| Formula | Symmetry | System | Functional | Remark | Result |
|---|---|---|---|---|---|
| fluorine-terminated bixbyite-type In2O3(111) with a F surface density of 3.4 nm⁻² | - | ligand transfer F* + GaCl3 → Cl* + GaFCl2, which hands Cl to a top In atom (originally bonded to 3 O and 3 F), 1.78 nm² surface cell | r²SCAN+rVV10 | not checked against measurements; the reagent may bind far more strongly at the surface's O | binding energy of the reactant on the surface before reaction (negative if bound) -2.20 eV |
| monoclinic HfO2 | - | W incorporated on the Hf sublattice next to Sr incorporated on the Hf sublattice, charge -2, spin 1, about C1 symmetry, nucleus: O with 2 Hf at 2.04 to 2.09 Å and 1 W at 2.08 Å, 2.08 Å from the atom with the most spin | PBEsol on HSE06 geometries | - | a_iso(¹⁷O) 3.10 MHz; anisotropic ¹⁷O hyperfine coupling constant b (A∥ = a + 2b) -2.31 MHz; ¹⁷O NQCC -2.82 MHz; Voronoi atomic spin population ρ 0.083 electrons |
| amorphous oxide of In and Zn in the atomic ratio 1:2 | - | O atom (bonded to 2 In and 2 Zn; 2.73 Å from the defect) at an O vacancy holding two H (charge 0; as two H on metals; the missing O was bonded to 2 In and 2 Zn; nearest metals In at 2.1 Å, Zn at 2.2 Å, Zn at 2.4 Å, In at 2.8 Å and Zn at 3.0 Å) | HSE06 on r²SCAN geometries | such values missed their lab check; a learned potential made the glass; includes a lasting rearrangement of the glass | ¹⁷O quadrupolar coupling constant C_Q 2.26 MHz |
| 4H-SiC | P63mc | Si on C's site next to interstitial O, 4H polytype, charge +1, spin 1/2, on the quasi-cubic site of C, about C1 symmetry, nucleus: Si with 3 C at 1.85 to 1.90 Å, 1 O at 1.96 Å and 1 Si at 2.28 Å, 2.28 Å from the atom with the most spin | PBEsol on HSE06 geometries | this charge is never the stable one; the isotropic part lacks core polarization | A_iso(²⁹Si) -49.7 MHz; A_dip(²⁹Si) (A∥ = A_iso + 2A_dip) -22.1 MHz |
| aqueous cleavage of the Si-O bond of Si-OH at a corner of the cage Si4O6, whose other corners bear H (a cluster model of SiO2) by F⁻ | - | plus 3 explicit H2O, etchant conc. 1 M, proceeding associatively | PBE0-D3(BJ)/SMD//B3LYP-D4 | this method missed its lab check | free energy of the adduct intermediate relative to the isolated reactants at 25 °C 3.0 kJ mol⁻¹; ΔG(TS2, Si–O cleavage + H transfer) vs. separated reactants at 25 °C 107.3 kJ mol⁻¹; ΔG(separated reactants → product complex) at 25 °C 102.6 kJ mol⁻¹ |
| hydroxylated hexagonal La2O3(0001), with 10.0 OH per nm² | - | C atom (in CHO2; bonded to H and 2 O) of the adsorbed product of the step OH* + HCOOH → O2CH* + H2O, coverage 0.83 per nm² | r²SCAN on r²SCAN+rVV10 geometries | one of several forms of this termination; the surface is metastable, as it has a lower form; the product may have lower forms; a little less sure, as it converged slowly | net Bader charge of the core-ionized carbon atom, core-hole charge included 0.47 e; screening electrons gained by the adsorbate with the core hole (Bader count, which overstates charge transfer) 0.24 |
| B at the Σ3 CSL twist boundary on the (110) plane of bcc W | - | interstitial dopant, areal concentration 1.17×10¹⁸ m⁻² | PBEsol + Landauer transport | the same calculation in r2SCAN missed its lab check on pure metals' clean boundaries; the functionals differ widely on the added resistance; may not be converged | solute contribution to the specific grain boundary resistance -0.080 fΩ m²; RA 1.27 fΩ m²; average reflection probability R 52.9 %; Landauer conductance divided by cross-sectional area 0.4166 ×10¹⁵ S/m² |
| beta-Ga2O3 | - | vanadium incorporated on the Ga sublattice, charge 0, spin 1, on the Ga site with 6 O at a mean 2.00 Å, about Cs symmetry, nucleus: Ga with 4 O at 1.83 to 1.86 Å, 3.34 Å from the atom with the most spin, mean of 2 alike | DD-PBE0 on HSE06 geometries | - | ⁶⁹Ga quadrupole coupling constant 15.9 MHz; Voronoi atomic spin population ρ 0.003 electrons |